First-principles data

NbRhGe in F-43m (+0.5% strain applied along the [110] axis) was studied in MACE-MPA-0 (machine-learned potential), where its volume per atom equals 18.2 Å³/atom.